Computed values

According to DFT (PBEsol), CoAs2 (space group Pnnm) (-1% uniaxial strain along [100]) has a density of states within about 0.2 eV of the Fermi level of 0.343 states/eV per atom.
According to rev-vdW-DF2, NbMoS2Se2 (space group P-6m2) (+1.5% biaxial strain in the (0001) plane) has a lattice constant a of 3.363 Å, a lattice constant c of 12.41 Å, a density of 5.612 g/cm³, a mean distance to the nearest neighbour of 2.518 Å, a shortest distance from Nb to its first shell of neighbours of 2.486 Å and a longest distance from Nb to its first shell of neighbours of 2.486 Å.
At the SevenNet-0 (machine-learned potential) level, ordered CdSn0.5Ge0.5O3 (space group R3) shows a shear modulus (Hill average) of 40.41 GPa, a Young's modulus (Hill average) of 110.3 GPa, an elastic constant C11 of 245.7 GPa, an elastic constant C12 of 130.5 GPa, an elastic constant C13 of 84.39 GPa and an elastic constant C33 of 170.4 GPa.
According to SevenNet-0 (machine-learned potential), AuCuSn2 (space group Imm2) (remark: without LO-TO splitting) has a highest zone-center phonon frequency of 177 cm⁻¹.
According to PBEsol+SOC, a freestanding sheet of MoSSe has a calculated band gap of 0.0 eV.
At the PBE+D3(BJ) level, ReMoS2Te2 (space group P3m1) (under biaxial strain of -2% in the (0001) plane) shows a strain normal to the (0001) plane of 1.352 %.
According to DFT (PBEsol), LiAgIn2 (space group F-43m) has a density of states within about 0.2 eV of the Fermi level of 0.275 states/eV per atom and a mean Fermi velocity of 11.04 10⁵ m/s.
At the revPBE level, CdLaYO4 (space group I4mm) shows a hole mass (harmonic mean over directions) of 1.221 m_e.